Task: estimate the r2SCAN+D3(BJ) result for Li5LaSi4 (P4/m) (remark: doubtful: it includes the strain energy of another functional's geometry).
Answer: mixing energy relative to La3Si2 and Li3Si2 in the P4/mbm structure 123.9 meV per atom